DFT results

HgCrPuO6 (C2/c) / r2SCAN+U / electron occupation of the 5f subshell per plutonium atom 4.7 / occupied Pu 5f band centre relative to the VBM -2.92 eV / electron occupation of the 2p subshell per oxygen atom 4.6 / occupied O 2p band centre relative to the VBM -3.57 eV
Ta6CrGa2 (P-62m, #189) / DFT-r2SCAN / electron occupation of the 5d subshell per tantalum atom 4.0 / normalized first moment of the occupied Ta 5d projected density of states about EF -2.07 eV / electron occupation of the 3d subshell per chromium atom 5.2 / normalized first moment of the occupied Cr 3d projected density of states about EF -1.90 eV / electron occupation of the 4s subshell per gallium atom 1.1 / normalized first moment of the occupied Ga 4s projected density of states about EF -7.21 eV
Cs5P2Br2 (Cmce) / r2SCAN+rVV10 / electron occupation of the 5p subshell per cesium atom 6.0 / occupied Cs 5p band centre relative to the VBM -10.41 eV / electron occupation of the 3p subshell per phosphorus atom 4.2 / occupied P 3p band centre relative to the VBM -2.25 eV / electron occupation of the 4p subshell per bromine atom 5.8 / occupied Br 4p band centre relative to the VBM -4.64 eV
ZrZn8 (I4/mmm) / DFT-r2SCAN / electron occupation of the 4d subshell per zirconium atom 4.1 / normalized first moment of the occupied Zr 4d projected density of states about EF -2.06 eV / electron occupation of the 3d subshell per zinc atom 10 / normalized first moment of the occupied Zn 3d projected density of states about EF -7.81 eV
Ba2MgPoO6 (Fm-3m, #225) / DFT-r2SCAN / electron occupation of the 5p subshell per barium atom 5.9 / occupied Ba 5p band centre relative to the VBM -10.27 eV / electron occupation of the 6p subshell per polonium atom 1.3 / occupied Po 6p band centre relative to the VBM -4.56 eV / electron occupation of the 2p subshell per oxygen atom 5.2 / occupied O 2p band centre relative to the VBM -1.66 eV
Ni2PdZn3 (P4/mmm) / DFT-r2SCAN / electron occupation of the 3d subshell per nickel atom 9.1 / normalized first moment of the occupied Ni 3d projected density of states about EF -1.84 eV / electron occupation of the 4d subshell per palladium atom 9.6 / normalized first moment of the occupied Pd 4d projected density of states about EF -3.31 eV / electron occupation of the 3d subshell per zinc atom 10 / normalized first moment of the occupied Zn 3d projected density of states about EF -7.46 eV
C2H15MgNO11S (P-1, #2) / r2SCAN+rVV10 / electron occupation of the 2p subshell per oxygen atom 5.0 / occupied O 2p band centre relative to the VBM -3.03 eV / electron occupation of the 3p subshell per sulfur atom 1.2 / occupied S 3p band centre relative to the VBM -5.84 eV
La2C2Cl (C2/c, #15) / DFT-r2SCAN / electron occupation of the 5d subshell per lanthanum atom 1.9 / normalized first moment of the occupied La 5d projected density of states about EF -3.04 eV / electron occupation of the 4f subshell per lanthanum atom 0.2 / normalized first moment of the occupied La 4f projected density of states about EF -2.31 eV / electron occupation of the 2p subshell per carbon atom 3.0 / normalized first moment of the occupied C 2p projected density of states about EF -3.88 eV
GdGa (Cmcm, #63) / DFT-r2SCAN / electron occupation of the 5d subshell per gadolinium atom 2.0 / normalized first moment of the occupied Gd 5d projected density of states about EF -1.50 eV / electron occupation of the 4f subshell per gadolinium atom 7.0 / normalized first moment of the occupied Gd 4f projected density of states about EF -5.21 eV / electron occupation of the 4s subshell per gallium atom 1.1 / normalized first moment of the occupied Ga 4s projected density of states about EF -6.09 eV
RbMnRuAs2 (I-4m2, #119) / DFT-r2SCAN / electron occupation of the 4s subshell per arsenic atom 1.7 / normalized first moment of the occupied As 4s projected density of states about EF -11.34 eV / electron occupation of the 4p subshell per arsenic atom 3.8 / normalized first moment of the occupied As 4p projected density of states about EF -3.40 eV
Ba2CuAu6Si (R-3m, #166) / DFT-r2SCAN / electron occupation of the 5p subshell per barium atom 6.0 / normalized first moment of the occupied Ba 5p projected density of states about EF -14.18 eV / electron occupation of the 3d subshell per copper atom 9.8 / normalized first moment of the occupied Cu 3d projected density of states about EF -2.82 eV / electron occupation of the 5d subshell per gold atom 9.7 / normalized first moment of the occupied Au 5d projected density of states about EF -4.80 eV
Ti2Ni3Al (Cmmm, #65) / DFT-r2SCAN / electron occupation of the 3d subshell per titanium atom 2.9 / normalized first moment of the occupied Ti 3d projected density of states about EF -2.60 eV / electron occupation of the 3d subshell per nickel atom 8.8 / normalized first moment of the occupied Ni 3d projected density of states about EF -2.56 eV / electron occupation of the 3p subshell per aluminum atom 2.6 / normalized first moment of the occupied Al 3p projected density of states about EF -3.74 eV